{"formula": "O3 on amorphous SiO2 (4.1 F per nm²)", "case": "coverage 0.69 per nm², intact", "xc": "r²SCAN+rVV10", "remark": "one small patch, and a learned potential made the glass; the surface is metastable, as it has a lower form", "shortest nonbonded distance from adsorbate O to surface O [Å]": 2.84, "largest change in O-O bond length on adsorption [Å]": 0.002}